formula; space group; functional; ΔEf [eV/atom]; lab value
Y2WO6; P2_12_12_1, #19; r2SCAN; -3.31; Y2WO6 (P2/c): formation enthalpy -2929 kJ/mol
Zn3MnSe4; I-42m; r2SCAN; -0.86; -